Calculated properties

| formula | symmetry | system | functional | remark | theoretical gap at face [eV] |
|---|---|---|---|---|---|
| Ba3Si4P6 | P21/m | (011) surface, ending in 2 Ba over Si | r2SCAN | - | 0.00 |
| AgCuAl2Se4(103) | I-42m, no. 121 | top layer half a layer of Ag, then Se | r2SCAN | - | 1.09 |
| FeVMoO7(010) | P-1, no. 2 | top layer O, then FeO4 | r2SCAN+U | - | 2.53 |
| ordered ZnTe0.8S0.2(010) | Imm2, no. 44 | top layer Zn, then Te, Te, Zn and ZnS | r2SCAN+rVV10 | - | 1.47 |
| MgVO2(10-14) | R-3m, no. 166 | top layer MgVO2, then MgVO2 | r2SCAN+U | - | 1.00 |
| beta-YF3(010) | - | top layer F, then YF | r2SCAN | - | 7.91 |
| chekhovichite (Bi2Te2O5(TeO3)2) | - | (011) face, top layer O, then BiTeO, O and TeO | r2SCAN | - | 2.96 |
| CaY2Se2S2(10-1) | P2/m, no. 10 | top layer half a layer of YS2, then Se | r2SCAN+rVV10 | - | 1.13 |
| CsSbO2 | C2/c | (11-1) surface, ending in O over Sb | r2SCAN | - | 2.76 |
| La3CoGaS7 | P63 | (11-20) surface, ending in half a plane of S over half a plane of Co2Ga2S2, half a plane of S, La, 2 S, S, LaS, La, La, LaS, S, 2 S, La and 2 S | r2SCAN | - | 0.74 |
| Ni(N2H5)2(SO4)2 | P-1 | (010) surface, ending in H over O | r2SCAN+U+rVV10 | - | 4.10 |
| BaGe7P12(10-11) | R-3, no. 148 | top layer half a layer of Ba, then Ge | r2SCAN | - | 0.00 |
| CoCrO4(110) | Cmcm, no. 63 | top layer O, then Cr and 2 O | r2SCAN+U | - | 1.52 |
| scheelite-type KTcO4(101) | I4_1/a, no. 88 | top layer K, then O | r2SCAN | - | 3.73 |
| Bi2SnTe4 | R-3m | (10-17) surface, ending in half a plane of Bi2SnTe2 over Te | r2SCAN+rVV10 | - | 0.70 |
| hexagonal InGaO3(10-11) | P6_3/mmc, no. 194 | top layer half a layer of In, then 2 O | r2SCAN | - | 1.70 |
| Ba5Mo2N7(001) | P-1, no. 2 | top layer MoN, then BaN | r2SCAN | - | 0.00 |
| wilhelmkleinite (ZnFe2(AsO4)2(OH)2) | - | (011) face, top layer 0.5 H (out of OH), then half a layer of O, half a layer of Zn, half a layer of O, OH0.5 (out of OH), FeO, H, O, O, As, O, O, O, Fe and O | r2SCAN+U | - | 2.33 |
| hexagonal La2O3(10-10) | - | top layer half a layer of O, then LaO | r2SCAN | - | 3.46 |
| CaIn2As2(0001) | R-3m, no. 166 | top layer In, then As | r2SCAN+rVV10 | - | 0.10 |
| Sr2NiTeO6 | Fm-3m | (111) surface, ending in half a plane of Ni over SrO3 | r2SCAN+U | - | 2.58 |
| delafossite SmCuO2(01-15) | - | top layer half a layer of SmO2, then Cu | r2SCAN | 4f levels left out | 1.49 |
| SnP2O3Cl8(100) | P-1, no. 2 | top layer Cl, then Cl and Cl | r2SCAN+rVV10 | - | 3.81 |
| Cd2P2O7(010) | P-1, no. 2 | top layer half a layer of O, then O | r2SCAN | - | 3.24 |
| NiIrF6(10-10) | P-31c, no. 163 | top layer NiF4, then Ir2F4 | r2SCAN | - | 0.43 |
| BaP8(100) | P-1, no. 2 | top layer P, then P | r2SCAN | - | 0.70 |
| MnV2O4 | I41/a | (101) surface, ending in half a plane of V over Mn | r2SCAN+U | - | 1.01 |
| K2(OH)Br | P21/m | (012) surface, ending in KHBr over O | r2SCAN | - | 4.17 |
| SbOCl(001) | P2_1/c, no. 14 | top layer SbO, then Cl | r2SCAN | - | 3.44 |
| monoclinic AgO(001) | - | top layer O, then 2 Ag | r2SCAN | - | 0.16 |
| Zn3BeSe4(100) | P-43m, no. 215 | top layer half a layer of Zn, then 2 Se | r2SCAN | - | 2.48 |
| Sr3NiScO6(010) | C2/c, no. 15 | top layer 2 Sr, then 2 O | r2SCAN+U | - | 0.80 |